DFT results

## Ag₂PbGeO₄ in P-3m1, #164, pressure: 4 GPa
PBE+D3 results
calculated band gap: 0.0 eV

## HfZrO₄ in P-4m2, #115
HSE06@PBE results
calculated minimum vertical band gap: 6.364 eV

## Ca₄PNbS₈ in C2/m, #12
revPBE results
calculated band gap: 0.0 eV

## Ge₃C in P-4m2, #115
MACE-MPA-0 (machine-learned potential) results
atomic volume: 17 A^3/atom

## ZrPtS₄ in P2/m, #10, -4.5% (100) biaxial strain, out-of-plane dimension fixed
PBE+D3(BJ) results
strain energy: 42.81 meV per atom
average of the two in-plane principal stresses (tension taken as positive): -8.463 GPa

## Hg3Zn5O8 in Pm
MACE-MPA-0+D3(BJ) (machine-learned potential) results
remark: without LO-TO splitting
highest optical phonon frequency at Γ: 529 cm-1

## GaAlP₂ in P-4m2, #115
PBE results
energy relative to the R3m ordering: 0.686 meV per atom

## Mg₃Ag₄In in R-3m, #166, +0.5% isotropic strain within the (0001) plane
vdW-DF2 results
atomic volume: 21 A^3/atom